Computed values

| formula | symmetry | case | method | result |
|---|---|---|---|---|
| ordered Mg0.875Cd0.125O | R-3m, #166 | lattice parameters set to Mg7ZnO8 values | DFT (r2SCAN) | average nearest-neighbor distance 2.088 Å; average distance from the Cd site to its 6 nearest neighbors 2.291 Å |
| Cu2CrS4 | P-42m, #111 | (001) in-plane biaxial strain of +2%, no out-of-plane cell relaxation | r2SCAN+rVV10 | average nearest-neighbor distance 2.167 Å; d_min(Cr–first shell) 2.127 Å; longest Cr–X distance (X = first-shell neighbor) 2.127 Å |